## (110)-oriented triclinic Ba$_{31}$CaTi$_7$SiN$_{32}$ surface (P1)
r2SCAN results
remark: may be polar
surface energy σ: 0.69 J/m^2

## (10-2)-oriented chopinite magnesium phosphate surface
r2SCAN results
surface energy σ: 0.75 J/m^2

## Sm4Re3Al5 (P21/m), (100) surface
r2SCAN results
surface energy σ: 1.47 J/m^2

## (001)-oriented orthorhombic Ba$_4$As$_2$Te surface (Pnma)
r²SCAN+rVV10 results
surface energy σ: 0.51 J/m^2

## (01-11)-oriented trigonal Zr$_2$ON$_2$ surface (P-3m1)
r2SCAN results
surface energy σ: 0.98 J/m^2

## (001)-oriented triclinic Zr$_{24}$GeO$_{47}$ surface (P1)
r2SCAN results
surface energy σ: 1.10 J/m^2

## (001)-oriented monoclinic V$_4$Ni$_{12}$Cu$_3$Zn surface (P2$_1$/m), nonmagnetic calculation
r2SCAN results
surface energy σ: 1.47 J/m^2

## TlCu18In8Ga9O36 (P-3m1), (10-10) surface
r2SCAN results
surface energy σ: 0.59 J/m^2

## (11-20)-oriented rhombohedral TiTa$_4$Re$_4$Os surface (R-3m)
r2SCAN results
surface energy σ: 3.37 J/m^2

## Zn12Sn5Si7N24 (P1), (113) surface
r2SCAN results
remark: may be polar
surface energy σ: 1.89 J/m^2

## monoclinic Na$_{12}$Nb$_4$O$_{15}$(O$_2$) (Cm), (20-1) surface plane
r2SCAN results
remark: may be polar
surface energy σ: 0.83 J/m^2

## (110)-oriented cubic Pd$_3$Pb$_3$Bi$_4$ surface (I-43d)
r²SCAN+rVV10 results
surface energy σ: 0.59 J/m^2

## (0001)-oriented trigonal LiRu surface (P-3m1)
r2SCAN results
surface energy σ: 0.43 J/m^2

## (01-11)-oriented trigonal Sr$_2$SeF$_2$ surface (P-3m1)
r2SCAN results
surface energy σ: 0.37 J/m^2

## (210)-oriented cubic BaCuGa surface (P2$_1$3)
r2SCAN results
surface energy σ: 0.82 J/m^2

## monoclinic Al$_3$O$_4$(OH) (C2), (31-1) surface plane
r2SCAN results
surface energy σ: 1.75 J/m^2

## Sr2IrSbO6(101) surface (No. 14)
r2SCAN results
surface energy σ: 1.08 J/m^2

## (100)-oriented cubic Mn$_3$ZnC surface (Pm-3m)
r2SCAN results
surface energy σ: 1.68 J/m^2

## (210)-oriented cubic ScRuCuTe surface (F-43m)
r²SCAN+rVV10 results
remark: perhaps lowered by a distortion
surface energy σ: 0.75 J/m^2

## AcI3 (P21/m), (001) surface
r²SCAN+rVV10 results
surface energy σ: 0.10 J/m^2

## (20-23)-oriented alpha-titanium surface
r2SCAN results
surface energy σ: 2.15 J/m^2
expt.: Ti (P63/mmc): mean surface energy = 1.7 J/m²

## (110)-oriented tetragonal Ba$_4$O(O$_2$)$_3$ surface (P4mm)
r2SCAN results
surface energy σ: 0.72 J/m^2

## (122)-oriented orthorhombic CoNi$_2$B surface (Pnma)
r2SCAN results
surface energy σ: 2.52 J/m^2

## ThOs2P2 (P3221), (01-11) surface
r2SCAN results
surface energy σ: 1.85 J/m^2